DFT results

Compound  Symmetry  Method  Computed direct band gap [eV]
thiourea (CH4N2S)  Pnma  LDA  3.282